Calculated properties

Within r²SCAN + spin-orbit coupling, proustite (silver thioarsenite) is found to have a spin splitting of the valence band of 0.00 meV, a SOC-induced conduction-band spin splitting of 0.00 meV and a CB spin-splitting coefficient α of 0.13 eV Å. Within r²SCAN + spin-orbit coupling, C32H24N2O2 (space group P-1, no. 2) is found to have a spin splitting of the valence band of 0.00 meV, a k-linear spin-splitting coefficient of the valence band of 0.00 eV Å, a SOC-induced conduction-band spin splitting of 0.00 meV and a CB spin-splitting coefficient α of 0.00 eV Å. Within r²SCAN + spin-orbit coupling, Cs2BiBr5 (space group Pnma, no. 62) is found to have a spin splitting of the valence band of 0.00 meV, a k-linear spin-splitting coefficient of the valence band of 0.00 eV Å, a SOC-induced conduction-band spin splitting of 0.00 meV and a CB spin-splitting coefficient α of 0.00 eV Å. CaAgScSe3 (space group P21/m, no. 11) was studied in r²SCAN + spin-orbit coupling, where its spin splitting of the valence band equals 0.00 meV, its k-linear spin-splitting coefficient of the valence band equals 0.00 eV Å, its SOC-induced conduction-band spin splitting equals 0.00 meV and its CB spin-splitting coefficient α equals 0.00 eV Å.